## Sr-Ca-Ag compound Sr4Ca3Ag2 (C2/m)
DFT (r2SCAN) results
resistivity times mean free path along worst axis: 47.7 ×10⁻¹⁶ Ω m²

## Sr8Ag2Si (strontium silver silicide) (Cm)
DFT (r2SCAN) results
resistivity times mean free path along worst axis: 213 ×10⁻¹⁶ Ω m²

## Ba-Mg-Ag compound Ba3MgAg (Cmcm)
DFT (r2SCAN) results
resistivity times mean free path along worst axis: 68.6 ×10⁻¹⁶ Ω m²

## Y3InO (yttrium indium oxide) (P-1)
r2SCAN+rVV10 results
resistivity times mean free path along worst axis: 107 ×10⁻¹⁶ Ω m²

## Ba-Ca-Ag compound BaCa2Ag (P4/mmm)
DFT (r2SCAN) results
resistivity times mean free path along worst axis: 205 ×10⁻¹⁶ Ω m²

## Y3RhN (yttrium rhodium nitride) (Cmcm)
DFT (r2SCAN) results
resistivity times mean free path along worst axis: 255 ×10⁻¹⁶ Ω m²

## NdMnSi (neodymium manganese silicide) (P4/nmm)
DFT (r2SCAN) results
resistivity times mean free path along worst axis: 270 ×10⁻¹⁶ Ω m²

## La-Sn compound LaSn (Cmcm)
DFT (r2SCAN) results
resistivity times mean free path along worst axis: 41.0 ×10⁻¹⁶ Ω m²

## Y4ZnGe3 (Pmm2)
DFT (r2SCAN) results
resistivity times mean free path along worst axis: 238 ×10⁻¹⁶ Ω m²

## La3AgC (lanthanum silver carbide) (C2/m)
DFT (r2SCAN) results
resistivity times mean free path along worst axis: 50.1 ×10⁻¹⁶ Ω m²

## Y4C2Bi (Cmcm)
DFT (r2SCAN) results
resistivity times mean free path along worst axis: 276 ×10⁻¹⁶ Ω m²

## La2RuSi2 (lanthanum ruthenium silicide) (C2/m)
DFT (r2SCAN) results
resistivity times mean free path along worst axis: 57.5 ×10⁻¹⁶ Ω m²

## (O2)RhF5 (C2/m)
r2SCAN+rVV10 results
resistivity times mean free path along worst axis: 99.3 ×10⁻¹⁶ Ω m²
spin polarisation of current: 98 %

## Ba6PtP2 (barium platinum phosphide) (C2/m)
r2SCAN+rVV10 results
resistivity times mean free path along worst axis: 216 ×10⁻¹⁶ Ω m²

## Ba8N2S (C2/m)
r2SCAN+rVV10 results
resistivity times mean free path along worst axis: 950 ×10⁻¹⁶ Ω m²

## Ba4PdN (barium palladium nitride) (C2/m)
r2SCAN+rVV10 results
resistivity times mean free path along worst axis: 325 ×10⁻¹⁶ Ω m²

## La4GeSi3 (Cm)
DFT (r2SCAN) results
resistivity times mean free path along worst axis: 30.0 ×10⁻¹⁶ Ω m²

## Y-Cu-Al compound Y4Cu3Al (Pmm2)
DFT (r2SCAN) results
resistivity times mean free path along worst axis: 46.8 ×10⁻¹⁶ Ω m²
spin polarisation of current: -15 %

## Sr-Ni-Zn compound Sr5Ni4Zn (C2/m)
DFT (r2SCAN) results
resistivity times mean free path along worst axis: 50.2 ×10⁻¹⁶ Ω m²

## Y3ReC3 (yttrium rhenium carbide) (Cmcm)
DFT (r2SCAN) results
resistivity times mean free path along worst axis: 44.4 ×10⁻¹⁶ Ω m²